First-principles data

| formula | space group | method | density of states within about 0.4 eV of the Fermi level [states/eV per atom] |
|---|---|---|---|
| tetragonal LaAuIn5 | P4/mmm | r2SCAN | 0.418 |